First-principles data

crystal  symmetry  method  cell volume per atom [Å^3/atom]
triclinic molybdenum selenide (Mo2Se5)  P1  r²SCAN+rVV10  21.9
cubic titanium tantalum nitride (TiTa3N4)  Pm-3m  DFT (r2SCAN)  10.4